1. Hg4Mg2YLu (space group P4/mmm): DFT-r2SCAN lowest principal value of ρe-ph at 300 K from the r2SCAN functional 10.00 uOhm cm, ratio of the largest to the smallest principal resistivity calculated with r2SCAN 1.25, phonon-limited resistivity at 77 K from the Ziman formula (r2SCAN) 2.27 uOhm cm, temperature coefficient of the phonon-limited resistivity at 300 K in r2SCAN 0.34 % per K, r2SCAN Drude scattering time τ at 300 K 13.2 fs, plasma energy ħω_p (r2SCAN) 5.89 eV
2. SnGeO4 (space group Cmmm): DFT-HSE06 formation energy from the elements -1.64 eV/atom